First-principles data

Cs2S6Sc2Zr (#12) / r²SCAN+rVV10 shifted to the HSE06 gap / refractive index n for 589 nm light polarised normal to (001): 2.32 / na(589 nm): 2.57 / refractive index along the b axis at 589 nm: 2.57
Br4NaPa (#12) / r²SCAN+rVV10 shifted to the HSE06 gap / refractive index along the b axis at 589 nm: 1.44 / refractive index n at 52° from [100] (λ = 589 nm): 1.95 / refractive index at 25° from [001] at a wavelength of 589 nm: 1.99
FeO10Si4Sr (#130) / r²SCAN+U shifted to the HSE06 gap / index of refraction at 589 nm for light polarized perpendicular to the c-axis: 1.62 / refractive index along the c axis at 589 nm: 1.64
K3PaSe4 (#65) / r²SCAN+rVV10 shifted to the HSE06 gap / na(589 nm): 2.15 / refractive index along the b axis at 589 nm: 2.46 / refractive index along the c axis at 589 nm: 2.44
LiZn2V3O8 (C2/c) / r²SCAN+U shifted to the HSE06 gap / n(589 nm) for E ⊥ bc: 2.17 / refractive index along the b axis at 589 nm: 2.63 / refractive index along the c axis at 589 nm: 3.15
B2S6Sr3 (#15) / r²SCAN shifted to the HSE06 gap / refractive index n at 41° from [100] (λ = 589 nm): 2.02 / refractive index at 29° from [001] at a wavelength of 589 nm: 2.22 / refractive index along the b axis at 589 nm: 2.22
HgK2Rb2Sb2 (#166) / r²SCAN+rVV10 shifted to the HSE06 gap / index of refraction at 589 nm for light polarized perpendicular to the c-axis: 2.58 / refractive index along the c axis at 589 nm: 4.31
BaCrO4 (#14) / r²SCAN shifted to the HSE06 gap / refractive index along the b axis at 589 nm: 2.02 / refractive index n for 589 nm light polarised normal to (001): 2.04 / na(589 nm): 2.10 [expt.: BaCrO4 (hashemite, Pnma): refractive index = 1.96 (at 589 nm, orthorhombic)]
Br8InPb2Sc (#10) / r²SCAN shifted to the HSE06 gap + spin-orbit coupling / refractive index n at 45° from [100] (λ = 589 nm): 2.32 / refractive index at 44° from [001] at a wavelength of 589 nm: 2.41 / refractive index along the b axis at 589 nm: 2.51
Ga2HgI8Rb (#147) / r²SCAN+rVV10 shifted to the HSE06 gap / index of refraction at 589 nm for light polarized perpendicular to the c-axis: 2.75 / refractive index along the c axis at 589 nm: 2.47
F4H6N2Si (#14) / r²SCAN+rVV10 shifted to the HSE06 gap / refractive index at 36° from [001] at a wavelength of 589 nm: 1.41 / refractive index n at 29° from [100] (λ = 589 nm): 1.43 / refractive index along the b axis at 589 nm: 1.43
La2NiO6Tl (#14) / r²SCAN+U shifted to the HSE06 gap / refractive index at 45° from [001] at a wavelength of 589 nm: 2.67 / refractive index along the b axis at 589 nm: 2.99 / refractive index n at 13° from [100] (λ = 589 nm): 3.21
Cl6CsTl2U (#146) / r²SCAN+U shifted to the HSE06 gap / index of refraction at 589 nm for light polarized perpendicular to the c-axis: 1.82 / refractive index along the c axis at 589 nm: 1.80
AcNa3Pm2Se6 (#12) / r²SCAN+rVV10 shifted to the HSE06 gap / refractive index n for 589 nm light polarised normal to (001): 2.40 / refractive index along the b axis at 589 nm: 2.56 / na(589 nm): 2.56
C7H4AgNO2S2 (P21/c) / r²SCAN+rVV10 shifted to the HSE06 gap / refractive index at 33° from [001] at a wavelength of 589 nm: 1.81 / refractive index along the b axis at 589 nm: 2.27 / refractive index n at 43° from [100] (λ = 589 nm): 2.33
La2SrTe4 (#122) / r²SCAN shifted to the HSE06 gap + spin-orbit coupling / index of refraction at 589 nm for light polarized perpendicular to the c-axis: 3.70 / refractive index along the c axis at 589 nm: 3.68